First-principles data

When the La-Y-Ni-Cu compound LaYNiCu in Amm2, no. 38 is calculated with r2SCAN meta-GGA, the bare conduction-electron plasma energy E_p is 3.69 eV, the smallest eigenvalue of the unscreened plasma frequency tensor is 3.13 eV, the first (lowest) plasmon energy is 12.17 eV, the −ε_1/ε_2 at 633 nm is 0.20, the percentage of solar radiation absorbed by an opaque slab is 39 % and the visible transmittance T_vis at a film thickness of 10 nm is 27 %.
We ran r2SCAN meta-GGA on niobium cobalt arsenide (Nb₄CoAs) in P4/mcc, no. 124 and found that its shear elastic modulus is 103 GPa, its Young's modulus E is 264 GPa, its Poisson's ratio is 0.28, its crystal density is 8.58 g/cc, its hydrostatic bulk modulus is 198 GPa and its elastic anisotropy (universal index) is 0.00.